{"formula": "Al₂O₃ (amorphous, 7.2 surface OH per nm²)", "case": "surface Al atom (bonded to 5 O, and to Br of the adsorbate; 2.0 Å below the adsorbate-free surface's top heavy atom) beside intact adsorbed HfBr4, coverage 0.90 per nm²", "xc": "r2SCAN ΔSCF on r2SCAN+rVV10 geometries", "remark": "its lab check passed, but had no case like this; one small patch, and a learned potential made the glass; the surface is metastable, as it has a lower form; a bond of the surface opens", "Al 2p3/2 relative binding energy (substrate line set to zero) [eV]": 0.52, "initial-state contribution to the Al 2p3/2 core-level shift relative to the substrate peak [eV]": 0.67, "Al 2p3/2 XPS shift due to final-state effects, measured from the substrate's own peak [eV]": -0.15}